| compound | symmetry | system | theory | hole mass (harmonic mean over directions) [m_e] |
|---|---|---|---|---|
| monoclinic ordered In0.5Al0.5GaO3 | Cm | - | GGA-PBEsol | 1.177 |
| PbSe | - | sheet, +2% biaxial strain in its plane | GGA-PBE | 0.143 |